compound	space group	method	remark	hole mass (harmonic mean over directions) [m_e]
β-Sn3N4	P63/m	r2SCAN meta-GGA	doubtful	2.628
AgMgCsSe2	Cmme	DFT (PBEsol)	doubtful	0.752